formula	system	functional	remark	log10 k for the surface reaction of the adsorbed reactant (k in s⁻¹, 300 °C)	log10 k for the surface reaction of the adsorbed reactant (k in s⁻¹, 400 °C)
α-cristobalite SiO2(101) with 4.9 single silanols per nm²	reaction O-WF4(OH)* + H2O → O-WF3(OH)2* + HF (co-reactant's ligand exchange; following O-H* + WF6 → O-WF5* + HF and then O-WF5* + H2O → O-WF4(OH)* + HF; the grafted W is bonded to one O of the surface), 1.63 nm² cell	transition-state theory on RPBE//r²SCAN+rVV10	r2SCAN+rVV10 missed its lab check on barriers	1.3	3.0